single Co adatom at an A step (with a square microfacet) of Zr(0001) | r²SCAN+rVV10 (remark: this method missed its lab check on metal adatoms; functionals disagree on its spin; the slab's magnetism may be an artefact) | adsorption energy at the step's foot, from the free atom (negative if bound): -5.129 eV
O vacancy with 2 N in place of 2 O beside it near the interface of orthorhombic HfO2(100) on amorphous SiO2, 0.3 Å from interface 1, on the orthorhombic HfO2 side | HSE (remark: one site in one model; the defect moves or rebonds away from this site; includes a wider rearrangement of the stack; this method missed its lab check) | transition level above valence band of orthorhombic HfO2 (+3/0): 1.82 eV | transition level above valence band of orthorhombic HfO2 (0/-2): 5.25 eV
Ti2CN [I41/amd], Sc migration by the vacancy mechanism, an ordered alloy, on Ti's site, paired with a vacancy of Ti | PBEsol on r²SCAN geometries (remark: the same calculation in r2SCAN missed its lab check) | activation energy of diffusion at a fixed vacancy concentration: 4.62 eV
a-Si2N2O (1.7 NH2 nm⁻², 3.4 OH nm⁻², 3.4 NH nm⁻²), etch step (*N)(*O)2Si(NH2) + HCl(g) → (*N)(*O)2SiCl + NH3(g) (HCl replacing NH2), Si site, starting coordination 2 O (1.63, 1.64 Å) + 2 N (1.71, 1.72 Å), rupture of the 1.71 Å bond, lateral cell area 1.18 nm² | transition-state theory on HSE06-D3(BJ)//r²SCAN+rVV10 (remark: r2SCAN+rVV10 missed its lab check on barriers; a higher saddle may lie on the way; its edge-sharing tetrahedra may be unusually reactive; one patch of a glass that a learned potential made; one site of one small amorphous model; the saddle covers only a later part of the step; the surface is metastable, as it has a lower form) | log10 of the rate of crossing the barrier in s⁻¹ (from the gas at 1 Torr, per free site, 250 °C): 1.4 | log10 of the rate of crossing the barrier in s⁻¹ (from the gas at 1 Torr, per free site, 600 °C): 1.6
bare Si0.5Ge0.5(100), with buckled dimers (p(2×2)), N atom (in C6H18N3Sn; bonded to 2 C and Sn; one of 2 alike) of reacted Sn(NMe2)4 (split into C6H18N3Sn (on Ge and Si) and C2H6N (on Si)), coverage 0.82 per nm² | HSE06 ΔSCF on r²SCAN+rVV10 geometries (remark: its lab check passed, but had no case like this; one random arrangement of the alloy; other products may be lower) | core-level N 1s binding energy (from the vacuum level of the adsorbate-free surface, calibrated to one measured line): 403.11 eV
P at the coincidence interface of Rh(111) with two sheets of graphene, most stable site, one solute atom per 0.81 nm², matched at 13:16 surface cells, rotated by 13.9°, graphene strained by -1.6% and -1.6% | r²SCAN+rVV10 (remark: an idealized interface, with no sites tried inside the graphene) | shortest P-Rh distance from the solute: 2.43 Å | Bader charge of the P solute: -0.14 e | Hirshfeld magnetic moment of the P solute: 0.00 μB | Voronoi volume of the P solute: 15.5 Å³
NiCp(NO) adsorbed on Al/Ni-terminated NiAl(110) precovered with 3.0 (Cp) per nm², simulation cell of 1.64 nm² in the surface plane | r²SCAN+rVV10//rev-vdW-DF2 (remark: the same calculation in rev-vdW-DF2 missed its lab check on clean surfaces) | adsorption energy (negative if bound): -1.95 eV
isolated W adatom on Mo(110) whose top layer contains Sb at a fraction of 1/4 | RPBE (remark: the same calculation in r2SCAN+rVV10 missed its lab check on metal adatoms; the adatom is metastable, as it's lower once it enters or rearranges the surface; the adatom is partly embedded, or the surface buckles under it; the added element's arrangement is assumed) | adsorption energy from the free atom (negative if bound): -4.993 eV
interstitial H in amorphous Ga-Sn-Zn oxide (Ga:Sn:Zn = 1:2:4), mean over sites | DD-PBE0 + transition-state theory with r²SCAN prefactors (remark: a learned potential made the glass; not checked against measurements) | log10 of the lowest-barrier hop's rate per second (charge -1, H moves among the metals, at 100 °C): 2.3 | log10 of the lowest-barrier hop's rate per second (charge -1, H moves among the metals, at 250 °C): 5.5 | log10 of the lowest-barrier hop's rate per second (charge -1, H moves among the metals, at 400 °C): 7.3
cubic In2O3 (space group Ia-3) in which Bi replaces 3.12% of the In atoms (9.5×10²⁰ cm⁻³), neutral impurity under periodic boundary conditions, site surrounded by 6 O, site-symmetry group -3, cell held at the undoped r2SCAN lattice, without spin-orbit coupling | TASK on r²SCAN geometries (remark: not checked against measurements; another form is close in energy, and other methods may prefer it) | calculated mean energy of the impurity band in the gap (above the valence band edge): 1.09 eV | calculated bottom of the impurity band in the gap (above the valence band edge): 0.95 eV | calculated top of the impurity band in the gap (above the valence band edge): 1.12 eV | filling of the impurity band in the gap: 100 % | share on Bi of the impurity band in the gap: 25 % | share on Bi's neighbors of the impurity band in the gap: 61 %
sapphire (Al2O3), Co_{Al} center, charge -1, spin 3/2, about C3 symmetry, nucleus: O with 3 Al at 1.81 to 1.93 Å and 1 Co at 2.14 Å, 2.14 Å from the atom with the most spin, mean of 3 alike | HSE | net p spin on the atom (in its PAW sphere): 0.032 electrons
rearrangement of Hf(NH)Br4* into Hf(HBr)NBr3* on the Hf/N termination of HfN(100) | optB88-vdW//rev-vdW-DF2 (remark: this method puts whole depositions too far uphill) | reaction energy (each species adsorbed separately): 2.26 eV
clean monoclinic HfO2(-111) surface, C atom (bonded to H and 3 F) of intact adsorbed CHF3, adsorption density 0.76 nm⁻² | r²SCAN ΔSCF on r²SCAN+rVV10 geometries (remark: its lab check passed, but had no case like this; less sure, as electrons probably drifted into a level that the hole pulls down) | core-level C 1s binding energy (from the vacuum level of the adsorbate-free surface, calibrated to one measured line): 297.96 eV
a-Si:H supercell of composition H12Si108 (hydrogen atomic fraction 10%), reaction Si-H + NH3 → Si-NH2 + H2 of one molecule with one Si-H bond, at one representative 1.5 Å bond, attacked Si with bond lengths Si–H 1.50 Å and Si–Si 2.33, 2.35 and 2.48 Å, leaving H bonded to 1 Si | transition-state theory on r²SCAN+rVV10 (remark: not checked against measurements; a learned potential made the glass; other bonds change too; the highest of 2 saddles; the molecule is no longer intact at the start; no tunnelling or back reaction) | log10 of the prefactor in s⁻¹ (including the zero-point term, 25 °C): 15.8 | log10 of the rate constant in s⁻¹ (once the molecule is beside the bond, 400 °C): 10.5 | log10 of the prefactor in s⁻¹ (including the zero-point term, 400 °C): 14.3 | log10 of the rate constant in s⁻¹ (once the molecule is beside the bond, 900 °C): 11.7 | log10 of the prefactor in s⁻¹ (including the zero-point term, 900 °C): 13.9
gas-phase reaction Mo(MeCp)(CO)(NO) + Si(OH)3(Si(OH)3) → Mo(Si(OH)3)2(MeCp)(CO)(NO), second reactant: a molecular model of an oxygen vacancy, which is an Si-Si bond; surface modeled: silica | ωB97X-D3(BJ) | Si-Si distance (broken bond, in the product): 2.97 Å | Si-Si Mayer bond order (broken bond, in the product): 0.16 | Mo-Si distance (shorter new bond in the product): 2.52 Å | Mo-Si Mayer bond order (shorter new bond in the product): 0.74 | Mo-Si distance (longer new bond in the product): 2.54 Å | Mo-Si Mayer bond order (longer new bond in the product): 0.80
TaN(10-11) surface reaction HCHO* → HCO* + H* (ε phase, N-terminated slab) | r²SCAN+rVV10//rev-vdW-DF2 (remark: the same calculation in rev-vdW-DF2 missed its lab check) | activation barrier from the adsorbed reactant: 0.68 eV | energy of the transition state relative to the gas-phase reactant: -2.87 eV
gas-phase insertion TS for HfF4 + SiHCl → Hf(SiHClF)F3, reaction step 2 of 2 on the singlet potential energy surface | ωB97X-D3(BJ) | Hf-F distance (bond that the reaction breaks): 2.61 Å | Hf-F Mayer bond order (bond that the reaction breaks): 0.12 | Hf-Si distance (bond that the reaction forms): 2.65 Å | Hf-Si Mayer bond order (bond that the reaction forms): 0.87 | Si-F distance (bond that the reaction forms): 1.67 Å | Si-F Mayer bond order (bond that the reaction forms): 0.91
rutile cell of 16 TiO2 formula units with 1 Ti replaced with In and 1 Li inserted interstitially, most stable of the configurations tested, unstressed P1 structure, axes as in ideal rutile with a ≤ b | PBEsol on r²SCAN+rVV10 geometries (remark: not checked against measurements; the rutile cell can't hold a distortion that may lower it) | mean Born effective charge of O along a: -2.88 e | mean Born effective charge of O along b: -2.94 e | mean Born effective charge of O along c: -3.56 e | mean Born effective charge of Li along a: 1.08 e | mean Born effective charge of Li along b: 1.10 e | mean Born effective charge of Li along c: 1.05 e
Ru(acac)2(CO)2 adsorbed on Al-terminated RuAl(100) precovered with 14.9 Al per nm², 1.61 nm² cell, acac: acetylacetonate | optB88-vdW//rev-vdW-DF2 (remark: the same calculation in rev-vdW-DF2 missed its lab check on clean surfaces; the program warned about an electronic state; an adsorbed state may be short-lived; the layer is metastable; the clean surface was searched harder than the layer; it binds differently on the clean surface) | change in adsorption energy from the clean surface (positive if weaker): 3.07 eV
Ru(cymene)(tmm) adsorbed on Ru(0001) precovered with 7.5 CO per nm², 1.59 nm² cell, cymene: p-cymene, tmm: trimethylenemethane | r²SCAN+rVV10//rev-vdW-DF2 (remark: the same calculation in rev-vdW-DF2 missed its lab check on clean surfaces) | adsorption energy (negative if bound): -2.24 eV | change in adsorption energy from the clean surface (positive if weaker): 0.04 eV
BN [F-43m], Be on B's site next to S on N's site, charge 0 | r²SCAN | Bader charge of N (mean over 3 atoms 2.0 Å from the defect's centre): -2.24 e | Bader charge of B (mean over 3 atoms 2.3 Å from the defect's centre): 2.12 e | Bader charge of B (mean over 5 atoms 2.7 Å from the defect's centre): 2.20 e | Bader charge of B (mean over 3 atoms 3.1 Å from the defect's centre): 2.20 e | Bader charge of N (mean over 3 atoms 3.4 Å from the defect's centre): -2.19 e | Bader charge of B (mean over 2 atoms 3.9 Å from the defect's centre): 2.19 e
(OH + H)/Ge(100)-(2×1) (one pair per dimer, all OH on one side of the row), surface O atom (bonded to 2 H and Ge; donating an H bond to Cl, donating an H bond to O; 0.1 Å below the adsorbate-free surface's top heavy atom) beside reacted Cl2 (split into Cl (on Ge) and Cl (with no bond to the surface)), adsorption density 0.78 nm⁻² | PBEsol ΔSCF on r²SCAN+rVV10 geometries (remark: other products may be lower) | core-level O 1s binding energy (from the vacuum level of the adsorbate-free surface, calibrated to one measured line): 538.09 eV
V2N [P-31m], bound O–vacancy pair, with the vacancy on the N site,, lowest-energy N site, O coordinated to 6 V | r²SCAN (remark: not checked against measurements; includes the vacancy's move to another kind of site) | binding energy of interstitial O to the vacancy (positive if they attract, without zero-point energy): 2.08 eV | binding energy of interstitial O to the vacancy (positive if they attract, with zero-point energy): 2.08 eV
MgO, v_{Mg}-N_{O} associate, charge 0, spin 1/2, about Cs symmetry, nucleus: Mg with 5 O at 2.01 to 2.09 Å, 2.82 Å from the atom with the most spin | r²SCAN on HSE06 geometries (remark: this charge is never the stable one; the isotropic part lacks core polarization) | isotropic ²⁵Mg hyperfine coupling a: -0.11 MHz | axial ²⁵Mg hyperfine coupling b (A∥ = a + 2b): -0.27 MHz